formula	space group	case	functional	remark	result
clean Si(001) 2×1	-	reaction PH3(g) → PH2* + H* (dissociative adsorption) at neighbouring atoms of two dimers in one row (bare Ge and bare Ge), slab model with a 2.36 nm² lateral cell	r2SCAN+rVV10	this method missed its lab check on barriers; a state with two lone dangling bonds may have a lower, spin-polarized form; the adsorbed state is at another site	energy barrier measured from the adsorbed state 0.84 eV
amorphous indium gallium oxide with an atomic In:Ga ratio of 1:2	-	O atom (bonded to 3 In and 1 Ga; to 2 In and 1 Ga without the defect; 3.14 Å from the defect) at interstitial H (charge -1; as a hydroxyl; nearest metals Ga at 2.5 Å, Ga at 2.5 Å, Ga at 2.5 Å, Ga at 2.6 Å and In at 2.8 Å)	r2SCAN meta-GGA	not checked against measurements; a learned potential made the glass; metals trap two of the electrons, and in HSE06 such forms are almost never as stable as charge +1; includes a lasting rearrangement of the glass; without the cell's charged background, about 0.2 eV higher per unit of positive charge; with the core hole its sign may differ	ΔE_B(O 1s, initial state) with respect to the pristine-film O average -0.28 eV; ΔE_B(O 1s, initial state) with respect to the same site in the defect-free cell -0.23 eV
gaseous AlMe2(GeH3)	-	name: (germyl)dimethylaluminium	G0W0@ωB97X-D3(BJ)//ωB97X-D3(BJ)	not checked against measurements	negative of the energy of occupied level 8 relative to vacuum, counted from the highest, degenerate levels grouped 22.0 eV
Ge(100)-(2×1):F with one F on each dimer atom	-	etch step (*Ge)GeF3 + Br(g) → *Ge• + GeBrF3(g) (Br• breaking the last Ge-Ge back bond; once the site has reacted with 2 F2), periodic surface cell, 1.28 nm² in area	HSE06-D3(BJ)//r2SCAN+rVV10 with a ωB97M-V cluster correction	r2SCAN+rVV10 missed its lab check on barriers; a barrierless path may exist; any barrier to the etchant's arrival is left out; other bonds change too; semilocal DFT tends to lower or remove radicals' barriers; the saddle covers only a later part of the step	overall barrier height with desorption, max(E_j − E_i) for state j after state i 0.67 eV
hydroxylated α-Al2O3(0001) surface with 15.3 bridging OH groups per nm²	-	C atom (bonded to 3 H and O; one of 4 alike) of intact adsorbed Ti(OMe)4, adsorbed at an areal density of 0.73/nm²	r2SCAN ΔSCF on r2SCAN+rVV10 geometries	not checked against measurements	core-level C 1s binding-energy shift (relative to C bonded to 3 H and O in gaseous Ti(OMe)4) -0.90 eV; initial-state part of the C 1s shift (relative to C bonded to 3 H and O in gaseous Ti(OMe)4) 0.01 eV; final-state (screening) part of the C 1s shift (relative to C bonded to 3 H and O in gaseous Ti(OMe)4) -0.91 eV
O-vacancy defect in amorphous SnO2	-	-	DD-PBE0	a learned potential made the glass; not checked against measurements	σ(E_m,min) over sites, single vacancy hop, q = +2 0.43 eV
single Ti adatom on 1.5% biaxially tensile-strained Co(0001)	-	-	r2SCAN+rVV10	not checked against measurements	lowest hopping diffusion barrier 0.131 eV
single V adatom on clean TiN(100)	-	-	RPBE	the same calculation in r2SCAN+rVV10 missed its lab check on metal adatoms; the program warned about an electronic state	E_ads (vs. isolated atom, negative = bound) -2.008 eV
amorphous InGaZnO_x (In/Ga/Zn molar ratio 1/2/1)	-	O atom (neighbours Ga at 1.86 Å (which has 4 O), Ga at 1.88 Å (4 O), Zn at 1.90 Å (3 O); 2.85 Å from the defect) at an O vacancy (charge +2; the missing O was bonded to 1 In, 1 Ga and 2 Zn; nearest metals Ga at 2.5 Å, In at 2.6 Å, Zn at 2.6 Å, Zn at 3.4 Å and Ga at 3.5 Å), convolved with a 1 eV broadening function, energies calibrated on the observed peak of ZnO	r2SCAN with half a core hole	such values missed their lab check; a learned potential made the glass	O K-edge absorption threshold (taken at a cross-section of 0.25 Mb) 532.54 eV; E_centroid (O K-edge XAS, 528–548 eV) 539.20 eV; O K-edge XAS peak position (1st of 3 peaks) 534.5 eV; O K-edge photoabsorption peak location (no. 2 of 3) 537.4 eV; hν at O K-edge XAS peak 3 of 3 542.3 eV
hexagonal GaN	-	Zn–Mn complex (Zn_Ga–Mn_Ga), charge -1, spin 2, about Cs symmetry, nucleus: Ga with 4 N at 1.92 to 1.96 Å, 3.16 Å from the atom with the most spin, mean of 2 alike	PBEsol on HSE06 geometries	-	⁶⁹Ga quadrupolar coupling constant C_Q -10.3 MHz; spin density integrated over the atom's Voronoi cell 0.011 electrons
gas-phase dissociative ionization e⁻ + SeH(hmds) → Se(hmds)⁺ + H + 2 e⁻	-	hmds: bis(trimethylsilyl)amido	ωB97M-V//ωB97X-D3(BJ)	not checked against measurements; a ground state's spin is unsure	thermodynamic threshold energy at 0 K 10.22 eV
monoclinic HfO2	P2_1/c	Y–C complex (Y_Hf–C_O), charge +2, at a 3-fold site of O, C1 symmetry, local vibrational mode: the 2nd highest of 2, mainly a stretch of O-C	RPBE at r2SCAN's lattice	its lab check passed, but had no case like this	harmonic wavenumber 898 cm-1
substitutional boron on an titanium site in a-Ti35Al15N50	-	average over sites	RPBE on r2SCAN geometries	not checked against measurements; a learned potential made the glass; some hops differ from the host atom's; only 1 site gave a value; sites were chosen for an easy hop of the host's atom	relative activation energy for vacancy hopping vs Ti (barrier difference less binding) 1.03 eV
amorphous InGaZnO_x (In/Ga/Zn molar ratio 2/3/1)	-	O atom (bonded to 1 In and 2 Ga; 3.00 Å from the defect) at an O vacancy holding one H (charge +1; as H on metal; the missing O was bonded to 1 In, 1 Ga and 1 Zn; nearest metals In at 1.7 Å, Zn at 2.1 Å, Ga at 2.4 Å, In at 3.2 Å and In at 3.4 Å)	r2SCAN meta-GGA	such values missed their lab check; a learned potential made the glass; includes a lasting rearrangement of the glass	NQCC C_Q for ¹⁷O 5.43 MHz; quadrupolar asymmetry 0.14
Si-Si bond oxidation intermediate of Si(SiH3)(OH)2-SiH3 (cluster model of Si) with HO2⁻ in aqueous solution	-	no further explicit waters, etchant at 1 mol/L, multistep oxidation; at this point: adduct	ωB97M-V/SMD//B3LYP-D4	-	Wiberg index of the scissile Si–Si bond to the leaving group 0.85; q_IAO(central Si) 1.16 e; IAO-derived partial atomic charge on the Si being displaced 0.29 e
a bilayer of GaSe-type Ga2SeTe (Se-Ga-Ga-Te from the bottom) on SnSe2 midway between AbC AbbA and AbC BccB stacking	-	sites lettered from the bottom, anions in capitals, strained to a common lattice	HSE06-D3(BJ) on r2SCAN+rVV10 geometries	not checked against measurements	out-of-plane potential difference (top minus bottom, in vacuum) 378.5 mV
monoclinic ZrO2	P2_1/c	Ta–Sc complex (Ta_Zr–Sc_Zr), charge +1, spin 1/2, about C1 symmetry, nucleus: O with 1 Sc at 2.06 Å and 2 Zr at 2.07 to 2.12 Å, 2.84 Å from the atom with the most spin	HSE06 hybrid DFT	-	smallest-magnitude principal value of the ¹⁷O hyperfine tensor -0.09 MHz; intermediate-magnitude principal value of the ¹⁷O hyperfine tensor 0.24 MHz; largest-magnitude principal value of the ¹⁷O hyperfine tensor -20.5 MHz; core-polarisation term of the isotropic ¹⁷O HFCC 5.71 MHz
Si(100)-(2×1):Cl with one Cl on each dimer atom	-	etch step (*Ge)(*Si)(*SiCl)SiCl + Cl(g) → (*Si)(*SiCl)SiCl2 + *Ge• (Cl• breaking the Si-Ge back bond, from the Si side; Ge in place of one of the site's Si neighbours), periodic surface cell, 1.18 nm² in area	HSE06-D3(BJ)//r2SCAN+rVV10	this method missed its lab check on barriers; its electronic state is in doubt; other bonds change too; semilocal DFT tends to lower or remove radicals' barriers; the etchant has already bound at the start; the path was followed in a higher electronic state; the saddle may be that of another motion; without the halogen atom's spin-orbit coupling	ΔE_TS (relative to the separated reactants) -0.09 eV
isolated slab with 10 metal-atom layers built from bulk ferroelectric Pca21 Hf0.5Zr0.5O2 in the (111) orientation	-	adsorbate-free, polar along c, Hf and Zr ordered in alternate layers	r2SCAN+rVV10	not checked against measurements	average metal–oxygen bond distance for O bonded to 2 cations at the positively poled surface 2.05 Å; average Bader charge of O_2c on the P+ surface -1.31 e; average metal–oxygen bond distance for O bonded to 3 cations at the positively poled surface 2.15 Å; average Bader charge of O_3c on the P+ surface -1.34 e; average metal–oxygen bond distance for O bonded to 4 cations at the positively poled surface 2.18 Å; average Bader charge of O_4c on the P+ surface -1.35 e
the reaction CoH(PF3)4* → Co(PF3)4* + H* on Co/Si-terminated CoSi2(110)	-	-	rev-vdW-DF2	-	d(Co–H) at the transition state for the bond being cleaved 2.33 Å; magnitude of the imaginary frequency at the transition state in the rigid-slab approximation 513 cm-1; q_Bader(ads) at the TS -0.63 e; zero-point energy contribution to the forward activation barrier -0.11 eV
gaseous Mg(EtCp)(NH2)	-	name: amido(ethylcyclopentadienyl)magnesium	binary-encounter-Bethe (BEB) theory on G0W0 levels//ωB97X-D3(BJ)	not checked against measurements	total electron impact ionisation cross-section at 70 eV 23.5 Å²; total electron impact ionisation cross-section at 100 eV 22.6 Å²; total electron impact ionisation cross-section at 200 eV 17.6 Å²; total electron impact ionisation cross-section at 500 eV 10.2 Å²; total electron impact ionisation cross-section at 1000 eV 6.13 Å²
Se substituted for the threefold-coordinated N of a dangling bond backed by three Ga, near the interface of Si3N4 with the polar faces of GaN	-	1.1 Å into the GaN from its (000-1) nitrogen-face interface with Si3N4 (interface 2)	HSE06 hybrid DFT	one site in one model; shallow levels aren't counted; the defect moves or rebonds away from this site; its depth differs with its charge	thermodynamically stable charge state for E_F at the GaN valence band maximum 2 e; stable charge state at the CBM of GaN 0.00 e
O vacancy with added H and F near the interface of nitrided SiO2 on the polar faces of 4H-SiC	-	0.9 Å into the amorphous SiO2 from interface 1, the Si face, (0001), of 4H-SiC against nitrided SiO2	HISS	one site in one model; the same calculation in HSE06 missed its lab check	E_t − E_v (+2/0), 4H-SiC 0.94 eV
F/1T-SnS2 monolayer (single adatom)	-	-	transition-state theory on PBEsol	the same calculation in r2SCAN+rVV10 missed its lab check on barriers; the prefactor is assumed, and may be tenfold off	surface-diffusion hop rate per path, lowest-barrier direction, 25 °C 300000 s⁻¹; surface-diffusion hop rate per path, lowest-barrier direction, 100 °C 1.1e+07 s⁻¹; surface-diffusion hop rate per path, lowest-barrier direction, 250 °C 7.3e+08 s⁻¹; surface-diffusion hop rate per path, lowest-barrier direction, 400 °C 8e+09 s⁻¹